First-principles data

1. MnFe2Co4Pt2 in P3m1: HISS calculated band gap 0.00 eV
2. Ti2Co3Zn in R-3m, rhombohedral: WC calculated band gap 0.00 eV